Computed values

- Mg3ZnO4 (space group P4/mmm): PBE+D3(BJ) bulk modulus B 161 GPa
- NaCdP (space group P63mc): DFT-PBE bulk modulus B 29 GPa
- zinc blende gallium(III) arsenide: DFT-PBEsol bulk modulus B 70 GPa; vs expt.: bulk modulus = 75.5 GPa
- PtCoAl4 (space group I422): RPBE bulk modulus B 117 GPa
- NbMoSe2Te2 (space group P2/m): SevenNet-l3i5 (machine-learned potential) bulk modulus B 16 GPa
- Sc5InN6 (space group P-3m1): DFT-PBEsol bulk modulus B 208 GPa
- K2Ca2AsBi (space group P4mm), cell parameters taken from K2Ca2AsSb: MACE-MPA-0 (machine-learned potential) bulk modulus B 27 GPa
- Sn2ZnSeTe2 (space group P-3m1): PET-OMAD-S (machine-learned potential) bulk modulus B 52 GPa
- Ba4P2FCl (space group C2/m): PET-MAD-S 1.6 (machine-learned potential) bulk modulus B 29 GPa
- ZrW3Si2Ge2 (space group Pmm2): PET-OMat-S (machine-learned potential) (remark: doubtful: it relaxed to a cell whose proportions differ from the given one's by over 8%) bulk modulus B 171 GPa
- MnCo2Ge (space group Fm-3m): DFT (LDA) bulk modulus B 246 GPa
- Al4PAs3 (space group Pmm2): DFT-PBEsol bulk modulus B 76 GPa
- L12 Pt3In: DFT-PBEsol bulk modulus B 230 GPa
- Fe2Co3Ni3 (space group P-4m2): MACE-MPA-0 (machine-learned potential) bulk modulus B 180 GPa
- wurtzite silicon carbide, initially wurtzite: PBE+D3 bulk modulus B 218 GPa; vs expt.: SiC (phase not stated): bulk modulus = 214 GPa (polycrystal, ultrasonic)
- palladium diphosphide (space group C2/c): DFT-PBEsol bulk modulus B 124 GPa